DFT results

r2SCAN, of the electrons alone, at long wavelengths gives InZrTaN4 (space group Ima2) a refractive index of 2.913 and a birefringence of 0.093. In the lab, KIO3 (monoclinic) shows a refractive index of 1.7 (single crystal, at 589 nm, least principal value). r2SCAN, of the electrons alone, at long wavelengths gives rhombohedral KIO3 (space group R3m) a refractive index of 1.847 and a birefringence of 0.137. As measured, KNO2 (R-3m) has a refractive index of 1.466 (at 589 nm, in the basal plane). r2SCAN, of the electrons alone, at long wavelengths gives KNO₂ (space group Cm, monoclinic) a refractive index of 1.432 and a birefringence of 0.220. r2SCAN, of the electrons alone, at long wavelengths predicts that RbBeNbO₄ (space group P2₁, monoclinic) has a refractive index of 1.744 and a birefringence of 0.049. r2SCAN, of the electrons alone, at long wavelengths predicts that LiAlF4 (space group Cmc21) has a refractive index of 1.367 and a birefringence of 0.008. r2SCAN, of the electrons alone, at long wavelengths predicts that CsNa2Li2Cl5 (space group Amm2) has a refractive index of 1.542 and a birefringence of 0.020. r2SCAN, of the electrons alone, at long wavelengths gives Na₂Ti₄O₉ (space group C2/m, monoclinic) a refractive index of 2.230 and a birefringence of 0.192. PBEsol, of the electrons alone, at long wavelengths gives Cs₂Na₃(CN₂)₂(N₃) (space group Fmm2, orthorhombic) a refractive index of 1.755 and a birefringence of 0.053. r2SCAN, of the electrons alone gives ordered Na₀.₅Li₀.₅S (space group P6₃/mmc, hexagonal) a refractive index of 1.975. r2SCAN, of the electrons alone, at long wavelengths predicts that CuScSe₂ (space group C2/m, monoclinic) has a refractive index of 3.203 and a birefringence of 0.070. r2SCAN, of the electrons alone, at long wavelengths gives Ca₅Ti₂Sb₆ (space group Pbam, orthorhombic) a refractive index of 3.458 and a birefringence of 0.275. r2SCAN, of the electrons alone, at long wavelengths gives RbNbWO₆ (space group P2₁2₁2₁, orthorhombic) a refractive index of 1.724 and a birefringence of 0.048. r2SCAN, of the electrons alone predicts that RbAgTa2O6 (space group Fm-3m) has a refractive index of 2.337 and a birefringence of 0.000. Experiment gives NaSi3BO8 (P-1) a refractive index of 1.565 (reedmergnerite, single crystal, at 589 nm, middle principal value). r2SCAN, of the electrons alone, at long wavelengths gives NaSi3BO8 (space group P-1) a refractive index of 1.567 and a birefringence of 0.014. r2SCAN, of the electrons alone, at long wavelengths gives tetragonal BiOI a refractive index of 2.566 and a birefringence of 0.513. Measurements on NaN3 (R-3m) find a refractive index of 1.52 (along c) and a size of the birefringence of 0.36 (at 589 nm). r2SCAN, of the electrons alone, at long wavelengths predicts that NaN₃ (space group Cm, monoclinic) has a refractive index of 1.526 and a birefringence of 0.405. r2SCAN, of the electrons alone, at long wavelengths predicts that CsAsO3 (space group Pma2) has a refractive index of 1.613 and a birefringence of 0.031. r2SCAN, of the electrons alone, at long wavelengths predicts that TlVO₂F₂ (space group Amm2, orthorhombic) has a refractive index of 1.977 and a birefringence of 0.295. r2SCAN, of the electrons alone predicts that Ag₂PbBr₄ (space group C2/m, monoclinic) has a refractive index of 2.261 and a birefringence of 0.165. r2SCAN, of the electrons alone, at long wavelengths predicts that RbLu₂F₇ (space group Cmmm, orthorhombic) has a refractive index of 1.511 and a birefringence of 0.030. In the lab, Ta2O5 (phase not stated) shows a refractive index of 2.27 (at 488 nm). r2SCAN, of the electrons alone, at long wavelengths predicts that Ta₂O₅ (space group Cmmm, orthorhombic) has a refractive index of 2.210 and a birefringence of 0.358. r2SCAN, of the electrons alone, at long wavelengths gives LiGeBr3 (space group R-3) a refractive index of 2.131 and a birefringence of 0.075. r2SCAN, of the electrons alone gives CuAlBr₄ (space group P4̄2c, tetragonal) a refractive index of 1.832 and a birefringence of 0.045. r2SCAN, of the electrons alone, at long wavelengths gives SrBiAlO₄ (space group Cm, monoclinic) a refractive index of 2.190 and a birefringence of 0.092. r2SCAN, of the electrons alone, at long wavelengths gives Co₂(CN₂)₃ (space group R3̄c, rhombohedral) a refractive index of 3.500 and a birefringence of 2.248. r2SCAN, of the electrons alone, at long wavelengths predicts that RbTi₂F₉ (space group C2/c, monoclinic) has a refractive index of 1.486 and a birefringence of 0.025. r2SCAN, of the electrons alone, at long wavelengths predicts that SrCdSbH (space group P3m1, trigonal) has a refractive index of 3.115 and a birefringence of 0.434. r2SCAN, of the electrons alone, at long wavelengths predicts that wolframite-type ScTaO₄ has a refractive index of 2.159 and a birefringence of 0.099. r2SCAN, of the electrons alone gives Na₃NO₄ (space group Cm, monoclinic) a refractive index of 1.540 and a birefringence of 0.013. As measured, SrClF (P4/nmm) has a refractive index of 1.651 (at 589 nm, middle principal value). r2SCAN, of the electrons alone, at long wavelengths predicts that matlockite-type SrClF has a refractive index of 1.661 and a birefringence of 0.018. As measured, AgI (P63mc) has a refractive index of 2.22 (wurtzite) and a size of the birefringence of 0.01 (iodyrite, single crystal, at 589 nm). r2SCAN, of the electrons alone, at long wavelengths gives iodargyrite (AgI) a refractive index of 2.141 and a birefringence of 0.013. r2SCAN, of the electrons alone, at long wavelengths gives NaInSe₂ (space group R3̄m, rhombohedral) a refractive index of 2.544 and a birefringence of 0.403.